Simulation summary

| crystal | space group | case | functional | remark | result |
|---|---|---|---|---|---|
| m-zirconium dioxide | - | H<sub>i</sub>-Nb<sub>Zr</sub> pair, in its lowest form at each charge | DD-r²SCAN | the supercell may bias an open shell's anisotropy; not checked against measurements | formation energy shift per percent of tensile biaxial (001) strain, q = +1, at E<sub>F</sub> = E<sub>V</sub> 3 meV/%; linear coefficient of E<sub>f</sub>(ε) for uniaxial stress in the [100] direction, ε > 0 in tension, charge state +1, ε<sub>F</sub> at the VBM 37 meV/% |
| gas-phase dissociative electron attachment e⁻ + PMe2(tBu) → PMe2 + tBu⁻ | - | - | CCSD(T)//ωB97X-D3(BJ) | not checked against measurements | minimum energy thermochemically required for the reaction at 0 K 2.89 eV |
| aluminum (110) (clean starting surface, added fluorine coverage 6.7 nm⁻²) | - | recoil ejection of AlF from the surface, kick along the outward normal to the group AlF as a whole with ligands that it shared with its neighbours, which has 7 Al-Al and 1 F-Al bonds to the surface and whose Al lies 3.85 Å below the highest atom, 0.90 nm² cell at 0 K | r²SCAN | this method missed its lab check on differences between elements' cohesive energies | frozen-fragment dissociation energy for loss of neutral AlF 4.17 eV |
| α-cristobalite SiO2(101) with 4.9 single silanols per nm² | - | band of the rock of CH3 bonded to N (the highest in wavenumber of 3 such; 3 modes per cell) at the reacting site after the step O-H* + Mo(NMe2)4 → O-Mo(NMe2)3* + HNMe2, 1.6 nm² cell | rev-vdW-DF2 | not checked against measurements; the product may have lower forms | IR band intensity per simulation cell (electric field along the surface normal) 2.6 km/mol |
| amorphous InGaZnO_x (In/Ga/Zn molar ratio 3/1/1) | - | O atom (bonded to 3 In and 1 Zn; 3.68 Å from the defect) at an O vacancy with one H 3.9 Å away (charge +1; as H on metal; the missing O was bonded to 1 In and 3 Zn; the metals nearest to the vacant site are Zn at 2.0 Å, Zn at 2.1 Å, Zn at 2.4 Å, In at 2.5 Å and In at 3.0 Å) | r²SCAN | such values missed their lab check; a learned potential made the glass | ¹⁷O quadrupolar coupling constant C_Q 1.89 MHz; quadrupole asymmetry parameter η 0.62 |
| cubic indium(III) phosphide | No. 216 | Mn<sub>In</sub>, charge -1, spin 5/2, about Td symmetry, nucleus: P with 4 In at 2.55 to 2.57 Å, 6.43 Å from the atom with the most spin, mean of 12 alike | HSE06 | the isotropic part lacks core polarization | isotropic ³¹P hyperfine coupling constant 3.27 MHz; dipolar ³¹P hyperfine coupling T (A∥ = A<sub>iso</sub> + 2T) 0.42 MHz |
| polar orthorhombic (Pca21) Hf<sub>0.5</sub>Zr<sub>0.5</sub>O<sub>2</sub> with Y on 6.25% of the cation sites and P on 6.25% of the cation sites | - | stress-free, one quasi-random Hf14Zr14Y2P2O64 cell | PBEsol | - | mean strain-clamped static permittivity, electronic plus ionic 24.5; static relative permittivity ε<sub>r</sub> along the long axis a at constant strain 21.3; static dielectric constant along b at fixed strain 25.0; low-frequency dielectric constant along [001], the polar axis, at constant strain 27.3 |
| wurtzite zinc(II) oxide | - | gold hopping between interstitial positions, path: the lowest for long-range travel, charge +1 | r²SCAN | a rival form or path lies close; not checked against measurements | migration volume (positive if pressure raises the barrier) -0.2 Å³; ∂E<sub>m</sub>/∂ε<sub>biax</sub> in the (001) plane, tensile strain positive -44 meV/%; (∂E<sub>m</sub>/∂ε)_min over orientations, uniaxial stress along [100], tension positive -25 meV/%; max. dE_m/dε over orientations (uniaxial stress ∥ [100], tensile ε > 0) 0 meV/% |
| octafluorocyclobutane adsorbed on GaN(0001), with NH2 on three in four of the top Ga atoms and NH3 on the rest | - | coverage 0.95 per nm², intact | r²SCAN+rVV10 | the slab has an unscreened polarization field | surface deformation energy 0.00 eV; deformation energy of the adsorbate 0.01 eV; interaction energy of the deformed adsorbate and surface -0.41 eV; nonlocal vdW term of the adsorption energy -0.27 eV |
| amorphous SiOCN network in which 11% of the atoms are hydrogen (simulation cell Si<sub>40</sub>O<sub>40</sub>N<sub>18</sub>C<sub>10</sub>H<sub>14</sub>) | - | reaction Si-O + CH3OH → Si-OCH3 + H-O of one molecule with one Si-O bond, at one 1.6 Å bond picked as typical, with the attacked Si bonded to 3 O and 1 C, and the leaving O to 2 Si at an angle of 120° to the bond | r²SCAN+rVV10 | this method missed its lab check on reaction energies; the glass is a bond-switching model; other bonds change too; the attacked bond doesn't fully break | reaction energy relative to the gas-phase molecule and the pristine glass (negative = exothermic) 1.68 eV |
| molecular N<sub>2</sub> trapped interstitially in an amorphous In/Ga/Zn oxide, In:Ga:Zn = 4:1:1 | - | - | HSE06 | a learned potential made the glass; not checked against measurements; a lower hop is often missed; one hop doesn't show how mobile it is | σ of the lowest single-hop migration energy E<sub>m</sub> of N<sub>2</sub> over void-adjacent sites (q = 0) 0.70 eV |
| NiF<sub>2</sub>(110) surface | - | reaction Ni* + F* + HCOOH(g) → Ni(HCOO)* + HF(g) at a top Ni atom (originally bonded to 5 F), 1.20 nm² cell | ωB97M-V//r²SCAN+rVV10 | not checked against measurements | reaction energy for uptake of the ligand -0.81 eV |
| bare 4H-SiC(11-20) | - | C atom (in C2H6Ga; bonded to 3 H and Ga; one of 2 alike) of reacted GaMe3 (split into C2H6Ga (on C) and CH3 (on Si)), coverage 0.93 per nm² | r²SCAN on r²SCAN+rVV10 geometries | other products may be lower | ground-state Bader charge of C -0.40 e; C Bader charge (core-hole state, incl. hole charge) -1.25 e; Bader electrons gained by the adsorbate upon core-hole creation (overestimates the charge transfer) 0.26; max–min spread in initial-state C 1s chemical shifts among like atoms 0.12 eV |
| intermediate minimum along the Si-N bond cleavage of Si(OH)<sub>3</sub>-NHSi(CH<sub>3</sub>)<sub>3</sub> (a model cluster of SiCN) by HF with H<sub>3</sub>O⁺ in aqueous solution | - | 3 further explicit waters, etchant at 1 mol/L, its parts already together, associative path; at this point: adduct | B3LYP-D4/C-PCM | - | internuclear distance of the scissile Si–N bond to the leaving group 1.945 Å; Si-F bond length (entering group) 1.713 Å; entering group–reaction centre–leaving group bond angle 179 ° |
| amorphous In-Zn mixed oxide with a molar In-to-Zn ratio of 1:2 | - | O atom (bonded to 1 In and 3 Zn; 2.97 Å from the defect) at an O vacancy holding one H (charge +1; as H on metal; the missing O was bonded to 2 In and 2 Zn; nearest metals Zn at 1.9 Å, In at 2.3 Å, Zn at 2.6 Å, In at 2.7 Å and Zn at 3.1 Å) | HSE06 on r²SCAN geometries | such values missed their lab check; a learned potential made the glass; the sign means little, as η is near 1 | ¹⁷O quadrupolar coupling constant C_Q -2.22 MHz |
| scission of the Si–O bond in the borosilicate glass model cluster Si(OH)<sub>3</sub>-OB(OH)<sub>2</sub> by aqueous H<sub>2</sub>PO<sub>4</sub>⁻ | - | 3 further explicit waters, etchant at 1 mol/L, associative path | ωB97M-V/SMD//B3LYP-D4 | this method missed its lab check; the change with temperature is unreliable | Gibbs free energy barrier at 80 °C (largest rise from the reactants or any preceding minimum) 64.8 kJ mol⁻¹; log10 k (Eyring, per bond, k in s⁻¹, 80 °C, 1 M etchant) 3.3; Gibbs free energy barrier at 160 °C (largest rise from the reactants or any preceding minimum) 82.3 kJ mol⁻¹; log10 k (Eyring, per bond, k in s⁻¹, 160 °C, 1 M etchant) 3.0 |
| gaseous Sb(NHMe)3 | - | name: tris(methylamido)antimony | binary-encounter-Bethe (BEB) theory on G0W0 levels//ωB97X-D3(BJ) | this method missed its lab check | peak electron-impact total ionization cross section (TICS) 22.4 Å² |
| cubic gallium(III) arsenide | - | W<sub>i</sub>, charge +2, spin 1, about C3v symmetry, nucleus: As with 4 Ga at 2.38 to 2.47 Å, 5.07 Å from the atom with the most spin, mean of 3 alike | HSE06 | the isotropic part lacks core polarization; in a test radical the isotropic part was over 25% off the all-electron value | Fermi contact hyperfine constant of ⁷⁵As 16.8 MHz; ⁷⁵As anisotropic hyperfine constant b (A∥ = a + 2b) 3.45 MHz |
| Rh(CH<sub>2</sub>CHCH<sub>2</sub>)(CO)<sub>2</sub>* → Rh(CH<sub>2</sub>CHCH<sub>2</sub>)(CO)* + CO* on Rh(211) with 7.5 CO/nm² preadsorbed | - | 1.07 nm² cell | optB88-vdW//rev-vdW-DF2 | the same calculation in rev-vdW-DF2 missed its lab check on clean surfaces' barriers; it binds differently on the clean surface | transition-state destabilisation relative to the clean surface, both energies referenced to the gas (positive = less stable) 2.31 eV |
| H_i in a-Ga-Zn-O (Ga:Zn = 1:1) | - | 162-atom sample no. 8 | HSE06 + transition-state theory with r²SCAN prefactors | a learned potential made the glass; the activation energy is too high, to judge by measurements | log D (base 10, D in cm²/s) at 100 °C with E<sub>F</sub> pinned at the CBM and trapping in the -1 charge state -15.6 |
| gaseous AlF3(thf) | - | name: trifluoro(tetrahydrofuran)aluminium | binary-encounter-Bethe (BEB) theory on G0W0 levels//ωB97X-D3(BJ) | not checked against measurements | total electron impact ionisation cross-section at 200 eV 14.4 Å²; total electron impact ionisation cross-section at 500 eV 8.99 Å²; total electron impact ionisation cross-section at 1000 eV 5.59 Å² |
| O vacancy with 2 added H near the a-HfO<sub>2</sub>/a-SiO<sub>2</sub> interface (model 2) | - | 1.0 Å into the amorphous HfO2 from interface 1 | TASK | one site in one model; a metastable level in HSE06; the passivant doesn't stay bonded at the defect; the same calculation in HSE06 missed its lab check | (+3/+2) charge transition level above the a-HfO<sub>2</sub> VBM 1.03 eV |
| ScAl | Pm-3m | Ge migration by the vacancy mechanism, starting from Ge on Sc's site and a vacancy of Sc, whose lowest pair has Ge moved to Al's site, rich limits set by the pure elements or spontaneous vacancies, ignoring other compounds | optB86b-vdW on r²SCAN geometries | the same calculation in r2SCAN missed its lab check; an upper bound; diffusion in real samples may be far faster | Q with thermal equilibrium vacancies (Sc-rich limit) 1.88 eV; Q with thermal equilibrium vacancies (Al-rich limit) 0.93 eV |
| thermal ALD of HfSi from the hafnium precursor Hf(N(CH<sub>3</sub>)<sub>2</sub>)4 and the co-reactant SiH<sub>4</sub> on Si-terminated HfSi(210) (axes b < c < a) | - | doses: 10 Pa for 2 s then 100 Pa for 10 s, with 5 s purges | a mean-field microkinetic model on r²SCAN+rVV10//rev-vdW-DF2 (worse than guessing on published processes) | this model missed its lab check; growth from the precursor alone may be false; the model has no sink for the precursor's carbon, so any that stays limits growth; saturation is unsure, as dense layers rebuild the surface; no growth of HfSi, with solid SiC favoured; that may be false, as this functional puts deposition too far uphill | net growth per cycle (GPC) of Hf at 100 °C 0.00 atoms/nm²; net growth per cycle (GPC) of Si at 100 °C 0.00 atoms/nm²; net growth per cycle (GPC) of Hf at 200 °C 0.00 atoms/nm²; net growth per cycle (GPC) of Si at 200 °C 0.00 atoms/nm² |